DFT results

We ran PBEsol+SOC on Ir<sub>8</sub>Fe (I4/mmm) and found that its average DOS within approximately ±0.2 eV of the Fermi level is 0.975 states/eV per atom, its largest atomic spin magnetic moment is 2.229 Bohr magnetons and its magnitude of the largest atomic orbital magnetic moment is 0.098 Bohr magnetons.

When GdNiO<sub>2</sub> (P4/mmm) (at 12 GPa) is calculated with HSE06, the average DOS within approximately ±0.2 eV of the Fermi level is 0.075 states/eV per atom, the DOS spin polarization near E<sub>F</sub> is 77.82 % and the largest atomic spin magnetic moment is 6.975 Bohr magnetons.

When Mg<sub>3</sub>YTe<sub>4</sub> (Cmmm) is calculated with HSE06, the average DOS within approximately ±0.2 eV of the Fermi level is 0.285 states/eV per atom.

We ran GGA-PBEsol on Hf<sub>2</sub>ZrGe<sub>2</sub> (P4/mbm) and found that its average DOS within approximately ±0.2 eV of the Fermi level is 0.718 states/eV per atom, its Hill shear modulus is 90.65 GPa, its modulus of elasticity (Hill average) is 223.5 GPa, its second-order elastic constant C<sub>11</sub> is 278.1 GPa, its second-order elastic constant C<sub>12</sub> is 67.33 GPa and its second-order elastic constant C<sub>13</sub> is 90.49 GPa.

When Hf6CoSe2 (P-62m) is calculated with HSE06, the average DOS within approximately ±0.2 eV of the Fermi level is 0.395 states/eV per atom, the Hill shear modulus is 81.98 GPa, the modulus of elasticity (Hill average) is 205.8 GPa, the second-order elastic constant C<sub>11</sub> is 234.7 GPa, the second-order elastic constant C<sub>12</sub> is 86.00 GPa and the second-order elastic constant C<sub>13</sub> is 94.68 GPa.

When Y<sub>4</sub>HfRh<sub>5</sub> (P4/mmm) is calculated with r²SCAN, the average DOS within approximately ±0.2 eV of the Fermi level is 0.466 states/eV per atom.

When Ti<sub>3</sub>NbCu<sub>2</sub> (P4/mmm) is calculated with HSE06, the average DOS within approximately ±0.2 eV of the Fermi level is 0.790 states/eV per atom.

We ran HSE06 on Y2PN2 (I4/mmm) (on the lattice of U2PN2) and found that its average DOS within approximately ±0.2 eV of the Fermi level is 0.724 states/eV per atom.

When YNi<sub>3</sub>Si<sub>2</sub> (P6/mmm) is calculated with r²SCAN, the average DOS within approximately ±0.2 eV of the Fermi level is 0.662 states/eV per atom.

We ran HSE06 on Ba<sub>3</sub>BiAs<sub>4</sub> (Immm) (+0.75% uniaxial strain along [001]) and found that its average DOS within approximately ±0.2 eV of the Fermi level is 0.208 states/eV per atom, its E<sub>strained</sub> − E<sub>unstrained</sub> is 0.246 meV/atom and its σ<sub>uniaxial</sub> (tensile > 0) is 0.353 GPa.

When CrB-type VB (-2.25% uniaxial strain along [100]) is calculated with HSE06, the average DOS within approximately ±0.2 eV of the Fermi level is 0.198 states/eV per atom and the Fermi-surface average of v<sub>F</sub> is 5.337 10⁵ m/s.

We ran N12 on La<sub>2</sub>PtAs<sub>2</sub> (P6<sub>3</sub>/mmc) (-1.5% biaxial strain in the (0001) plane) and found that its average DOS within approximately ±0.2 eV of the Fermi level is 0.273 states/eV per atom, its E<sub>strained</sub> − E<sub>unstrained</sub> is 6.986 meV/atom and its mean in-plane stress (negative in compression) is -2.777 GPa.

We ran WC on YSc<sub>2</sub>Pb<sub>4</sub> (Immm) and found that its average DOS within approximately ±0.2 eV of the Fermi level is 0.578 states/eV per atom.

When La2Ni3 (Cmce) (+1% uniaxial strain along [001]) is calculated with MS2, the average DOS within approximately ±0.2 eV of the Fermi level is 0.804 states/eV per atom.

We ran MS-PBEl on Ca<sub>2</sub>W<sub>2</sub>N<sub>5</sub> (C2/m) and found that its average DOS within approximately ±0.2 eV of the Fermi level is 0.172 states/eV per atom.

When Mo<sub>2</sub>Cu<sub>3</sub> (P4/nmm) (on the lattice of Ta2Cu3) is calculated with GGA-PBEsol, the average DOS within approximately ±0.2 eV of the Fermi level is 0.672 states/eV per atom.

We ran r2SCAN+SOC on La<sub>2</sub>MnIr<sub>3</sub>P<sub>4</sub> (P-4m2) and found that its average DOS within approximately ±0.2 eV of the Fermi level is 0.433 states/eV per atom.

When ScSbSTe<sub>2</sub> (Cm) is calculated with GGA-PBEsol, the average DOS within approximately ±0.2 eV of the Fermi level is 0.223 states/eV per atom.

When Sc4IrAu2Zn (R-3m) is calculated with HSE06, the average DOS within approximately ±0.2 eV of the Fermi level is 0.501 states/eV per atom.

When Ru<sub>8</sub>Ga (I4/mmm) is calculated with r²SCAN, the average DOS within approximately ±0.2 eV of the Fermi level is 0.781 states/eV per atom.

When Ni<sub>2</sub>Ge (P4/nmm) (-2% biaxial strain in the (001) plane) is calculated with MS0 (remark: doubtful: the average over energy may be far from the value at the Fermi level itself, and can even change the other way), the average DOS within approximately ±0.2 eV of the Fermi level is 0.307 states/eV per atom.

When V<sub>5</sub>CrFe<sub>4</sub> (P4/mmm) is calculated with r²SCAN (remark: doubtful), the average DOS within approximately ±0.2 eV of the Fermi level is 0.628 states/eV per atom, the DOS spin polarization near E<sub>F</sub> is 13.58 %, the largest atomic spin magnetic moment is 2.520 Bohr magnetons and the orbital contribution to the magnetic moment of the most magnetic element is 0.043 Bohr magnetons.

When VMn<sub>2</sub>Ge (P4/mmm) (on the lattice of VMn2Si) is calculated with LDA, the average DOS within approximately ±0.2 eV of the Fermi level is 0.890 states/eV per atom, the Fermi-surface average of v<sub>F</sub> is 2.368 10⁵ m/s, the DOS spin polarization near E<sub>F</sub> is -33.36 % and the largest atomic spin magnetic moment is 0.405 Bohr magnetons.

We ran GGA-PBEsol on Mo<sub>2</sub>Co<sub>2</sub>Al (Immm) and found that its average DOS within approximately ±0.2 eV of the Fermi level is 1.016 states/eV per atom.

When V<sub>4</sub>Cr (R-3m) (-3% uniaxial strain along [0001]) is calculated with AM05, the average DOS within approximately ±0.2 eV of the Fermi level is 1.464 states/eV per atom.

We ran HISS on Ti<sub>3</sub>MoC<sub>4</sub> (I4/mmm) and found that its average DOS within approximately ±0.2 eV of the Fermi level is 0.220 states/eV per atom.

We ran r²SCAN on Nb<sub>7</sub>Ru (Im-3m) (+1.5% uniaxial strain along [001]) and found that its average DOS within approximately ±0.2 eV of the Fermi level is 1.078 states/eV per atom, its E<sub>strained</sub> − E<sub>unstrained</sub> is 2.154 meV/atom and its σ<sub>uniaxial</sub> (tensile > 0) is 2.891 GPa.

We ran PBEsol+SOC on RuFe2ZnC (P4/mmm) (+3.6% uniaxial strain along [001]) and found that its average DOS within approximately ±0.2 eV of the Fermi level is 0.693 states/eV per atom, its largest atomic spin magnetic moment is 1.880 Bohr magnetons and its magnitude of the largest atomic orbital magnetic moment is 0.059 Bohr magnetons.

When BS (P6<sub>3</sub>/mmc) is calculated with r2SCAN+rVV10, the average DOS within approximately ±0.2 eV of the Fermi level is 0.171 states/eV per atom, the Fermi-surface average of v<sub>F</sub> is 11.13 10⁵ m/s and the energy relative to the R-3m phase is 1406 meV/atom.

When Sc<sub>6</sub>In<sub>2</sub>CN (P4/mmm) is calculated with GGA-PBEsol, the average DOS within approximately ±0.2 eV of the Fermi level is 0.377 states/eV per atom.

When HfAuZn<sub>4</sub> (P6/mmm) (-2.4% uniaxial strain along [0001]) is calculated with GGA-PBEsol, the average DOS within approximately ±0.2 eV of the Fermi level is 0.346 states/eV per atom, the E<sub>strained</sub> − E<sub>unstrained</sub> is 5.615 meV/atom and the σ<sub>uniaxial</sub> (tensile > 0) is -4.407 GPa.

When Cu2Ni3Sn2 (C2/m) (-0.75% biaxial strain in the (001) plane) is calculated with GGA-PBEsol, the average DOS within approximately ±0.2 eV of the Fermi level is 0.586 states/eV per atom, the E<sub>strained</sub> − E<sub>unstrained</sub> is 0.875 meV/atom and the mean in-plane stress (negative in compression) is -1.162 GPa.